formula; space group; system; theory; remark; result
Ni₂ScP₂; I4/mmm, no. 139; -; DFT (LDA); -; density of states N(E) averaged over approximately EF ± 0.2 eV 0.308 states/eV per atom
Ni₂W; Immm, no. 71; -; hybrid DFT (HSE06); -; "density of states N(E) averaged over approximately EF ± 0.2 eV 0.389 states/eV per atom; average electron speed at the Fermi level 6.321 10⁵ m/s"
NiZnScMg; F-43m, no. 216; -; hybrid DFT (HSE06); -; incompressibility 84 GPa
CuAl; P6/mmm, no. 191; +2.4% axial strain in the [1-100] direction; hybrid DFT (HSE06); doubtful; strain energy per atom 2.500 meV atom⁻¹
AuPd₂Sc₃; P4/mmm, no. 123; -; DFT-PBEsol; -; cell volume per atom 17.9 Å3/atom
Mg4ZnTe5; R3m; -; DD-RSH-CAM+SOC; -; computed direct band gap 2.817 eV
Zr2HfIn3; P4/mmm; -; DFT (r2SCAN); -; cell volume per atom 21.7 Å3/atom
PbZn₂YMg; I-4m2, no. 119; -; DFT-PBEsol; -; cell volume per atom 21.1 Å3/atom
ordered Ga₀.₇₅Al₀.₂₅Sb; Amm2, no. 38; +2.4% axial strain in the [001] direction; SOGGA; -; "strain energy per atom 2.884 meV atom⁻¹; applied uniaxial stress (σ > 0 for tension) 1.426 GPa"
TaRuNiAl; F-43m; -; DFT (LDA); -; formation energy from the elements -0.47 eV/atom
Ga₂Ca₃Sb₄; C2/c, no. 15; -; DFT (r2SCAN); -; mean bond length between the Sb site and its 2 nearest neighbours 2.676 angstrom
SnSrTe₂; Cm, no. 8; -; TASK; -; hole conductivity effective mass (directional harmonic mean) 0.182 m0
Ga₃Co₂Ru; P4/mmm, no. 123; -; DFT (r2SCAN); without LO-TO splitting; highest optical phonon frequency at Γ 268 cm^-1
LaAuO2; R-3m; +1.5% biaxial strain in the (0001) plane, other dimensions held; DFT-PBEsol; -; lowest optical phonon frequency at Γ (imaginary shown as negative) 80.83 cm^-1
SnCdNa₂Br₆; R3, no. 146; -; AM05; -; hole conductivity effective mass (directional harmonic mean) 1.450 m0
SnHgCuAgS₄; I-4, no. 82; under biaxial strain of +1.5% in the (100) plane, other dimensions fixed; hybrid DFT (HSE06); -; computed E_gap 0.78 eV